Computed values

- single germanium atom on the (100) face of platinum: r2SCAN+rVV10 adatom–Pt bond length (shortest) at the lowest-barrier diffusion transition state 2.35 Å, perpendicular height at the transition state for the most favourable hop, referenced to the clean surface's highest atom 1.96 Å, Bader charge at the transition state for the most favourable hop 0.69 e, magnitude of the adatom's Hirshfeld spin moment at the transition state of the lowest-barrier hop 0.00 μ_B